Computed values

When Ca6Cu2N in P21/c is calculated with r²SCAN, the electrons per atom (filled shells, Cu 3d) is 9.9, the band centre from the Fermi level (filled shells, Cu 3d) is -2.88 eV, the electrons per atom (filled shells, N 2p) is 4.9 and the band centre from the Fermi level (filled shells, N 2p) is -2.64 eV.
When Ba8PdBi5 in I-4 is calculated with r²SCAN+rVV10, the electrons per atom (filled shells, Ba 5p) is 6.0, the band centre from the Fermi level (filled shells, Ba 5p) is -13.44 eV, the electrons per atom (filled shells, Pd 4d) is 9.8, the band centre from the Fermi level (filled shells, Pd 4d) is -1.60 eV, the electrons per atom (filled shells, Bi 6s) is 1.8 and the band centre from the Fermi level (filled shells, Bi 6s) is -9.39 eV.
When monoclinic BiInO4 in #13 is calculated with r²SCAN, the electrons per atom (filled shells, In 5p) is 0.7, the band centre from the valence band top (filled shells, In 5p) is -2.78 eV, the electrons per atom (filled shells, O 2p) is 4.9 and the band centre from the valence band top (filled shells, O 2p) is -1.84 eV.
When ScNi2IrB in P4/mmm is calculated with r²SCAN, the electrons per atom (filled shells, B 2p) is 2.9 and the band centre from the Fermi level (filled shells, B 2p) is -5.18 eV.